Simulation summary

When hcp Ru (11-24)[1-100] symmetric tilt grain boundary containing Mg (on the most open Ru site of the GB, 1 solute/0.65 nm²) is calculated with r2SCAN (remark: this method missed its lab check), the segregation energy from a substitutional site in bulk Ru (negative if bound) is -1.04 eV.
When heavily selenium-doped BP (F-43m, 1.3×10²¹ dopant atoms/cm³ on 3.12% of the phosphorus sites) (regularly spaced neutral dopants, constrained to the pristine r2SCAN cell, no SO coupling) is calculated with r2SCAN (remark: not checked against measurements), the Fermi level above the conduction band edge is 0.289 eV.
When a hydroxyl's O at interstitial H (charge +1) in amorphous InGaZnO4 of low density (4.75 g/cm³) is calculated with r2SCAN with a full core hole (remark: such values missed their lab check; a learned potential made the glass; some sites aren't minima in HSE06; some sites include a lasting rearrangement of the glass), the centroid of the O K-edge absorption (over 528 to 548 eV, with 1 eV broadening, calibrated to ZnO's measured peak, mean over 33 sites) is 539.23 eV, the centroid of the O K-edge absorption (over 528 to 548 eV, with 1 eV broadening, calibrated to ZnO's measured peak, lowest of 33 sites) is 538.65 eV, the centroid of the O K-edge absorption (over 528 to 548 eV, with 1 eV broadening, calibrated to ZnO's measured peak, highest of 33 sites) is 539.72 eV, the scatter (1σ) of the centroid of the O K-edge absorption (over 33 sites) is 0.27 eV, the centroid of the O K-edge absorption (over 528 to 548 eV, with 1 eV broadening, calibrated to ZnO's measured peak, mean over the 4 sites where it's bonded to 1 Ga and 1 Zn) is 539.31 eV and the centroid of the O K-edge absorption (over 528 to 548 eV, with 1 eV broadening, calibrated to ZnO's measured peak, mean over the 4 sites where it's bonded to 2 In) is 539.05 eV.
When the Cu impurity on the (111) surface of Rh in Fm-3m ((332) vicinal, no reconstruction, step B (close-packed, triangular microfacet), 12.3 Å terraces, Cu_ad on the terrace (fcc hollow), 1 Cu/8.0 Å of step) is calculated with PBEsol (remark: converged only to about 0.04 eV), the change in the work function from the clean surface's is -0.27 eV.
When C_O in wurtzite ZnO (charge state +4, off-site C (interstitial–vacancy-like), free-carrier scattering neglected, defect concentration 1×10²⁰ cm⁻³) is calculated with HSE06 (partly with r2SCAN force constants) + T-matrix and Boltzmann transport (remark: the same calculation in r2SCAN missed its lab check on dopants that give free carriers; the defect's scattering is probably a little low; from a small supercell, whose images affect the defect strongly; the longest shear waves are probably too slow; rough, as an atom is too loosely held to be harmonic; the force constants are rough), the mean phonon-defect scattering rate (0.5 THz) is 3.4 ns⁻¹ and the mean phonon-defect scattering rate (1 THz) is 150 ns⁻¹.
We ran r2SCAN+rVV10 on orthorhombic antipolar HfO2 (space group No. 61, Pbca) containing yttrium on 6.25% of its cation sites and charge-balancing oxygen vacancies on 1.56% of its O sites (on a (001) polar-phase template at -1% epitaxial strain, in its own energetically favored orientation, one Hf30Y2O63 quasirandom configuration) (remark: not checked against measurements) and found that its calculated band gap (counting any defect levels) is 4.42 eV.
When gaseous PCl2(OtBu) (name: (tert-butoxy)dichlorophosphine) is calculated with G0W0@ωB97X-D3(BJ)//ωB97X-D3(BJ) (remark: not checked against measurements), the binding energy of occupied level 18 (counted from the highest, with levels of like energy grouped) is 20.8 eV, the binding energy of occupied level 19 (counted from the highest, with levels of like energy grouped) is 22.9 eV, the binding energy of occupied level 20 (counted from the highest, with levels of like energy grouped) is 24.8 eV, the binding energy of occupied level 21 (counted from the highest, with levels of like energy grouped) is 25.7 eV, the binding energy of occupied level 22 (counted from the highest, with levels of like energy grouped) is 26.2 eV and the binding energy of occupied level 23 (counted from the highest, with levels of like energy grouped) is 32.4 eV.
We ran rev-vdW-DF2 on F adlayer on the Al-terminated NiAl(100) surface (simulation cell of 1.0 nm² in the surface plane) (remark: not checked against measurements) and found that its mean formation energy per adsorbate (1.0 per nm², against F2(g)) is -4.85 eV, its mean formation energy per adsorbate (4.0 per nm², against F2(g)) is -4.79 eV, its mean formation energy per adsorbate (6.0 per nm², against F2(g)) is -4.76 eV, its mean formation energy per adsorbate (8.0 per nm², against F2(g)) is -4.73 eV, its mean formation energy per adsorbate (10.0 per nm², against F2(g)) is -4.72 eV and its mean formation energy per adsorbate (12.1 per nm², against F2(g)) is -4.68 eV.
When a surface Si atom (bonded to O and 2 C, and to O of the adsorbate; 1.9 Å below the adsorbate-free surface's top heavy atom) beside reacted benzaldehyde (turned into C8H9O (with CH3 from the slab, on Si)) on amorphous SiO2 terminated with 2.1 OSiMe3 and 2.1 OH per nm² (θ = 0.69 nm⁻²) is calculated with HSE06 ΔSCF on r2SCAN+rVV10 geometries (remark: its lab check passed, but had no case like this; one small patch, and a learned potential made the glass; the surface is metastable, as it has a lower form; other products may be lower), the core-level Si 2p3/2 binding energy (from the vacuum level of the adsorbate-free surface, calibrated to one measured line) is 106.52 eV and the core-level Si 2p3/2 binding-energy shift (relative to the substrate's own line) is -1.91 eV.
We ran optB86b-vdW on the SnSSe/PtSe2 heterobilayer (SnSSe on top, ordered S-Sn-Se from the bottom) under interlayer sliding from AbC AcB to AbC BaC stacking (stacking notation starts at the bottom, capitals mark anions, common in-plane lattice imposed on the layers) (remark: not checked against measurements) and found that its lattice constant is 3.729 Å.
We ran HSE06 on r2SCAN geometries on a Zn atom (bonded to 5 O; 3.20 Å from the defect) at interstitial H (charge -1; as H on metal; nearest metals Zn at 1.7 Å, Ga at 1.9 Å, Ga at 2.8 Å, In at 2.8 Å and Zn at 2.9 Å) in amorphous In-Ga-Zn-O (In:Ga:Zn = 1:3:6) (remark: such values missed their lab check; a learned potential made the glass; usually not the lowest form at this charge) and found that its quadrupole coupling C_Q of ⁶⁷Zn is -12.0 MHz.
We ran RPBE//rev-vdW-DF2 on the reaction Ir(Me-amd)(CO)2* → Ir(Me-amd)(CO)* + CO* on Ir(111) precovered with 15.5 Zn per nm² (1.61 nm² cell, Me-amd: N,N'-dimethylacetamidinate) and found that its energy of the transition state relative to the gas-phase reactant is 1.83 eV and its energy of the transition state less that on the clean surface, both relative to the gas is 2.47 eV.
When Ru(CH3CH(CH2)CH3)F4 adsorbed on Al/Ru-terminated RuAl(110) is calculated with optB88-vdW//rev-vdW-DF2 (remark: the same calculation in rev-vdW-DF2 missed its lab check; some starts fell apart, so it may be short-lived), the formation energy (against Ru(s), CH4(g), HF(g) and H2(g)) is 0.55 eV.
When an added Au atom in a-Ir45Ta55 (inserted into the largest voids, then relaxed, average over sites) is calculated with r2SCAN (remark: a learned potential made the glass), the Bader charge of Au (at rest) is -0.98 e, the Bader volume of Au (at rest) is 19.4 Å³, the magnetic moment of Au (at rest) is 0 μB and the distance from Au to its nearest atom (at rest) is 2.62 Å.
We ran PBEsol on Mn solute substituting for W at the edge dislocation with Burgers vector 1/2⟨111⟩ in W in Im-3m (b = 1/2⟨111⟩, line direction ⟨112⟩, slip plane (110), defect spacing of 7.7 Å along the line) and found that its distance of its best site from the core's centre is 0.8 Å.
We ran HSE06 + a hydrogenic model with r2SCAN's band mass on Ca_Bi in tellurobismuthite (Bi2Te3) (remark: spin-orbit coupling matters here, and is left out; this method missed its lab check) and found that its transition level above valence band (0/-1) is 0.00 eV and its transition level below conduction band (0/-1) is 0.86 eV.
When N at the coincidence interface between Mo(110) and bilayer graphene (one solute atom in 1.12 nm², cells matched 16:22 at the surfaces, in-plane twist 6.2°, graphene strains -0.1% and -2.6%) is calculated with r2SCAN+rVV10 (remark: not checked against measurements; an idealized interface, with no sites tried inside the graphene; may not be fully relaxed), the free-surface segregation energy from an interstitial site in bulk Mo (negative if bound) (solute on the Mo fracture surface) is -2.52 eV.
We ran r2SCAN with a full core hole on an O atom (neighbours Ga at 1.84 Å (which has 4 O), Ga at 1.90 Å (5 O), In at 2.39 Å (5 O)) in amorphous In-Ga-Zn-O (In:Ga:Zn = 1:2:1) (melt-quench model no. 6, without defects, 1 eV smearing, energy calibration from the experimental ZnO peak position) (remark: such values missed their lab check; a learned potential made the glass) and found that its onset of the O K-edge absorption (where the cross-section reaches 0.25 Mb) is 531.79 eV, its centroid of the O K-edge absorption (over 528 to 548 eV) is 538.34 eV, its peak energy of the O K-edge absorption (1st of 2 peaks) is 534.9 eV and its peak energy of the O K-edge absorption (2nd of 2 peaks) is 543.7 eV.
When charge-compensated Be-doped tetragonal HfO2 (P42/nmc) with Be on 3.12% of cation sites and vacancies on 1.56% of O sites (on a (001) polar-phase template at 0% epitaxial strain, in its own energetically favored orientation, one Hf31BeO63 quasirandom configuration) is calculated with PBEsol (remark: the same calculation in r2SCAN+rVV10 missed its lab check; the tetragonal cell is distorted, and is tetragonal only on average), the energy relative to the polar Pca21 film is 29.3 meV per formula unit.
When an O atom (bonded to 1 Ga and 3 Zn; 3.54 Å from the defect) at an O vacancy holding one H (charge -1; as H on metal; the missing O was bonded to 1 Ga and 3 Zn; nearest metals Zn at 1.8 Å, Zn at 1.9 Å, Zn at 1.9 Å, Ga at 2.3 Å and Zn at 3.2 Å) in amorphous Ga-Zn oxide (Ga:Zn = 1:2) is calculated with LAK on r2SCAN geometries (remark: such values missed their lab check; a learned potential made the glass; metals trap two of the electrons, and in HSE06 such forms are almost never as stable as charge +1), the quadrupole coupling C_Q of ¹⁷O is -2.15 MHz.
We ran HSE06 on Ni_Si in sinoite (Si2N2O) (charge 0, spin 2, about C1 symmetry, nucleus: O with 2 Si at 1.61 to 1.63 Å, 3.77 Å from the atom with the most spin) and found that its net p spin on the atom (in its PAW sphere) is 0.018 electrons.
When an O atom (bonded to 2 Al at 1.77 to 1.78 Å and 1 Ga at 1.83 Å; 2.4 Å from the defect's centre; 0.2 Å into the amorphous Al2O3 from the interface) at an O vacancy (charge 0; 1.9 Å into the amorphous Al2O3 from the interface) in a stack of amorphous Al2O3 on amorphous InGa3Zn2O8 is calculated with HSE06 ΔSCF (remark: atoms' shifts narrowly missed their lab check; one small model of the interface), the core-level O 1s binding-energy shift (relative to the same atom without the defect) is 0.24 eV.
When gaseous Rh(O2CH)3 (name: tris(formato)rhodium) is calculated with G0W0@ωB97X-D3(BJ)//ωB97X-D3(BJ) (remark: not checked against measurements), the binding energy of occupied level 7 (counted from the highest, with levels of like energy grouped) is 13.7 eV, the binding energy of occupied level 8 (counted from the highest, with levels of like energy grouped) is 15.5 eV, the binding energy of occupied level 9 (counted from the highest, with levels of like energy grouped) is 16.1 eV, the binding energy of occupied level 10 (counted from the highest, with levels of like energy grouped) is 16.7 eV, the binding energy of occupied level 11 (counted from the highest, with levels of like energy grouped) is 17.1 eV and the binding energy of occupied level 12 (counted from the highest, with levels of like energy grouped) is 17.6 eV.
We ran HSE06 on C on O's site in HfZrO4 in Pc (on the O site with 2 Hf + 2 Zr neighbours at a mean 2.19 Å, net spin 1 μB at charge -1 and 0 μB at charge -2) (remark: one charge is never the lowest (negative U)) and found that its mass-weighted displacement ΔQ between the charge states (-1/-2) is 2.64 amu^½ Å and its largest displacement of an atom between the charge states (-1/-2) is 0.11 Å.